Task: estimate the LDA result for Ti4CN3 (Cmmm) (+2.4% [001] uniaxial strain).
Answer: density of states within about 0.2 eV of the Fermi energy 0.384 states/eV per atom

Task: estimate the PBE+D3 result for B4NP3 (Pmm2).
Answer: harmonic average of the effective mass of holes over crystal directions 0.299 m0

Q: What does rSCAN give for vanadium diiodide (P-3m1)?
A: The maximum local spin moment is 2.566 μ_B.

Q: What does PBE give for corundum-type indium(III) sulfide (+2% biaxial strain parallel to (10-10), zero out-of-plane strain)?
A: The mean NN distance is 2.622 Å, the shortest S–X distance (X in the first shell) is 2.618 Å and the maximum first-shell bond length around sulfur is 2.786 Å.

Q: What does MACE-MPA-0 (machine-learned potential) give for the magnesium cadmium oxide MgCd4O5 (R3m)?
A: The average volume per atom is 16.1 Å³ per atom.

Q: What does r2SCAN give for Zr3TiO8 (Pmmm)?
A: The lattice constant a is 3.567 Å, the cell parameter along the b axis is 5.025 Å, the c is 7.079 Å, the D_calc is 5.883 g/cm3 and the mean NN distance is 2.143 Å.

Q: What does PBE give for the magnesium zinc selenide MgZnSe2 (R3m)?
A: The bulk modulus B is 48 GPa.

Q: What does LDA+SOC give for Ga2PAs (Pmn21) (biaxial ε∥ = +1%, (001) plane)?
A: The theoretical min. direct gap is 0.767 eV.
Measurements on GaP0.5As0.5 (alloy, F-43m) find a smallest direct gap of 2.04 eV (polycrystal, 1e+17 carriers per cm³, 300 K, electroreflectance).